Formula  Symmetry  Theory  Result
CsGe₂Br₅  P2₁/m  the Wannier-Mott model (on r²SCAN's masses and permittivity)  radius of the exciton by the Wannier-Mott model 7.7 Å; binding energy of the exciton by the Wannier-Mott model 0.208 eV
CaZrMoH₆  F4̄3m  DFT-r2SCAN  density 4.58 g/cm³
ZrTe₃  Cmcm  DFT-r2SCAN  spin polarisation of the current, negative for the minority spin 0.0 %; lowest plasma frequency of any direction 0.61 eV; highest plasma frequency of any direction 5.67 eV; resistivity times mean free path 20.9 10⁻¹⁶ Ω m²; resistivity times mean free path, along the best axis 14.0 10⁻¹⁶ Ω m²; resistivity times mean free path, along the worst axis 636.2 10⁻¹⁶ Ω m²
TlGaAs2  Pmn21  r²SCAN+rVV10  density 6.76 g/cm³; energy above competing phases 69 meV/atom; cohesive energy 3.03 eV/atom; states at Fermi level 0.00 per eV per atom